{"compound": "ordered Ga0.875Al0.125As", "space_group": "Cm", "method": "HSE06", "calculated widest band gap in the vicinity of the Fermi level [eV]": 1.506, "calculated HOMO-LUMO gap [eV]": 1.506}
{"compound": "PbLiCsSe2", "system": "(001) slab, about 10 Å thick (on the ordered crystal's own axes), with Tl for the outermost Cs", "method": "r2SCAN", "conduction band minimum below the vacuum level [eV]": 3.40}